Calculated properties

When the CHOH* → HCO* + H* step on a θ-CuAl2(101) slab with mixed Al/Cu termination is calculated with r2SCAN+rVV10//rev-vdW-DF2 (remark: the same calculation in rev-vdW-DF2 missed its lab check), the activation energy (Ea) relative to the adsorbed reactant state is 0.89 eV. We ran RPBE//rev-vdW-DF2 on the elementary step AlClI3* + * → AlClI2* + I* on NiAl(100) with Al termination (remark: an adsorbate has partly split) and found that its activation energy (Ea) relative to the adsorbed reactant state is 0.01 eV. We ran r2SCAN+rVV10//rev-vdW-DF2 on the elementary step CH2CCH2* → CH2CCH* + H* at the Hf/N-terminated (100) surface of HfN (remark: the same calculation in rev-vdW-DF2 missed its lab check) and found that its activation energy (Ea) relative to the adsorbed reactant state is 1.23 eV and its TS energy vs. gas-phase reactant is -1.27 eV. We ran RPBE//rev-vdW-DF2 on the reaction Al(EtCp)* → Al* + (EtCp)* on Al-terminated Ni2Al3(10-11) (remark: DFT didn't follow the whole path) and found that its activation energy (Ea) relative to the adsorbed reactant state is 1.20 eV and its TS energy vs. gas-phase reactant is -0.06 eV. We ran RPBE//rev-vdW-DF2 on the reaction SiH3CH3* → SiH2CH3* + H* on Ni/Si-terminated NiSi(111) precovered with 1.9 acac per nm² (1.54 nm² cell, acac: acetylacetonate) (remark: the reactant is unbound in this method, so this means little) and found that its activation energy (Ea) relative to the adsorbed reactant state is 0.40 eV. When the reaction Mo(CH2CHCH2)Cp(CO)2* → Mo(CH2CCH2)Cp(CO)2* + H* on Mo(321) precovered with 10.8 O per nm² (1.67 nm² surface supercell) is calculated with RPBE//rev-vdW-DF2 (remark: an adsorbed state may be short-lived; it may split as it lands; the reactant is unbound in this method, so this means little), the activation energy (Ea) relative to the adsorbed reactant state is 1.80 eV. When the elementary step CH3CCHC* + * → CH2CCHC* + H* on Rh(100) is calculated with RPBE//rev-vdW-DF2, the activation energy (Ea) relative to the adsorbed reactant state is 0.76 eV. We ran RPBE//rev-vdW-DF2 on the elementary step CH3C(CH2)CH3* → CH3C(CH)CH3* + H* at the Al/Ru-terminated (110) surface of RuAl and found that its activation energy (Ea) relative to the adsorbed reactant state is 0.34 eV and its TS energy vs. gas-phase reactant is 0.15 eV. When the reaction Ru(PhEt)(chd)* → Ru(chd)* + PhEt* on Ru(0001) precovered with 7.5 O per nm² (1.59 nm² cell, PhEt: ethylbenzene, chd: 1,3-cyclohexadiene) is calculated with rev-vdW-DF2 (remark: this method missed its lab check on clean surfaces' barriers), the activation energy (Ea) relative to the adsorbed reactant state is 1.65 eV. We ran rev-vdW-DF2 on the reaction SiF3* → SiF2* + F* on Si-terminated ZrSi2(021) (axes c < a < b) (remark: this method missed its lab check; the barrier may be too low, as DFT didn't follow the whole path) and found that its activation energy (Ea) relative to the adsorbed reactant state is 1.04 eV. We ran optB88-vdW//rev-vdW-DF2 on the reaction SiH3CH3* → CH3* + SiH3* on Si-terminated tetragonal MoSi2(112) precovered with 1.8 C6H6 per nm² (1.65 nm² surface supercell) (remark: the same calculation in rev-vdW-DF2 missed its lab check on clean surfaces' barriers) and found that its activation energy (Ea) relative to the adsorbed reactant state is 1.74 eV and its TS energy vs. gas-phase reactant is 1.22 eV. When Co(CH2CHCH2)* → Co* + CH2CHCH2* on the Co/Si-terminated CoSi2(110) surface is calculated with rev-vdW-DF2 (remark: this method missed its lab check), the activation energy (Ea) relative to the adsorbed reactant state is 0.47 eV.